DFT results

According to rev-vdW-DF2, an ordered monolayer of the carboxylic acid C19H38O2 (R-COOH → RCOO* + H*, R = octadecyl, H* on a surface anion) on bare wurtzite ZnO(10-10) (3.98 molecules per nm², 2 per cell) (remark: this kind of calculation missed its lab check; such changes were mostly too negative) has a ΔΦ (vacuum level shift, no band bending) of -0.66 eV.
According to BEEF-vdW on rev-vdW-DF2 geometries, an ordered monolayer of the carboxylic acid C7H5F9O2 (R-COOH → RCOO* + H*, R = 1H,1H,2H,2H-perfluorohexyl, H* on a surface anion) on clean TiO2 anatase (101) (2.58 molecules/nm², 1 per cell) (remark: this kind of calculation missed its lab check; such changes were mostly too negative) has a ΔΦ (vacuum level shift, no band bending) of 0.11 eV.
According to optB88-vdW on rev-vdW-DF2 geometries, an ordered monolayer of the silanetriol C2H8O3Si (O-H* + R-Si(OH)3 → O-Si(OH)2R* + H2O, R = ethyl) on 4H-SiC(0001) with one OH on every top-layer Si atom (3.49 molecules/nm², 2 per cell) (remark: this kind of calculation missed its lab check; on the hexagonally stacked one of this polytype's two terraces; such changes were mostly too negative; the silanes aren't cross-linked; the uncoated slab has two close forms, which differ in work function) has a ΔΦ (vacuum level shift, no band bending) of 0.51 eV.
At the rev-vdW-DF2 level, an ordered monolayer of the amine C4H11N (R-NH2 → RNH2*, R = butyl) on pristine (111) facet of Rh (5.36 molecules/nm², 1 per cell) (remark: this kind of calculation missed its lab check; such changes were mostly too negative) shows an overlayer-induced change in work function ΔW of -3.37 eV.
According to r2SCAN+rVV10 on rev-vdW-DF2 geometries, an ordered monolayer of the alcohol C18H38O (R-OH → RO* + H*, R = octadecyl, H* on a surface anion) on clean rutile GeO2(110) (2.8 molecules/nm², 1 per cell) (remark: this kind of calculation missed its lab check; sensitive to the slab's thickness; such changes were mostly too negative) has a ΔΦ (vacuum level shift, no band bending) of -1.50 eV.
At the r2SCAN+rVV10 on rev-vdW-DF2 geometries level, an ordered monolayer of the thiol C11H25NS (R-SH → RS* + ½ H2, R = 11-aminoundecyl) on bare Cu(100) (5.26 molecules per nm², 2 per cell) (remark: this kind of calculation missed its lab check; without the metal adatoms that real thiolates bind; such changes were mostly too negative) shows an overlayer-induced change in work function ΔW of -2.51 eV.
At the r2SCAN+rVV10 on rev-vdW-DF2 geometries level, an ordered monolayer of the phosphonic acid C6H2F5O3P (R-PO(OH)2 → RPO3H* + ½ H2, R = pentafluorophenyl) on pristine (111) facet of Au (2.75 molecules/nm², 1 per cell) (remark: this kind of calculation missed its lab check; such changes were mostly too negative; without the herringbone reconstruction) shows an overlayer-induced change in work function ΔW of 0.65 eV.
At the BEEF-vdW on rev-vdW-DF2 geometries level, an ordered monolayer of the carboxylic acid C7H5F9O2 (R-COOH → RCOO* + ½ H2, R = 1H,1H,2H,2H-perfluorohexyl) on pristine (111) facet of Al (3.63 molecules/nm², 1 per cell) (remark: this kind of calculation missed its lab check; such changes were mostly too negative; a thicker slab binds a little more weakly) shows an overlayer-induced change in work function ΔW of 0.39 eV.
According to rev-vdW-DF2, an ordered monolayer of the carboxylic acid C9H18O2 (R-COOH → RCOO* + ½ H2, R = octyl) on bare RuAl(110) (3.19 molecules per nm², 2 per cell) (remark: this kind of calculation missed its lab check; r2SCAN+rVV10's magnetism here may be an artefact; such changes were mostly too negative) has an overlayer-induced change in work function ΔW of -1.28 eV.
According to optB88-vdW on rev-vdW-DF2 geometries, an ordered monolayer of the carboxylic acid C9H18O2 (R-COOH → RCOO* + ½ H2, R = octyl) on pristine (0001) facet of Re (5.08 molecules/nm², 1 per cell) (remark: this kind of calculation missed its lab check; such changes were mostly too negative; noisy by about 0.05 eV) has an overlayer-induced change in work function ΔW of -1.77 eV.